Calculated properties

Task: estimate the r2SCAN+rVV10 result for the (111) surface of Pca2_1 HfO2 (polar axis c, with water at a chemical potential of -1.0 eV from a free molecule's energy at 0 K, lowest termination found, mean of both sides, with H⁺ taken off on the polarization's positive face and H⁺ added on its negative one) (remark: this method missed its lab check).
Answer: surface energy 1.13 J/m²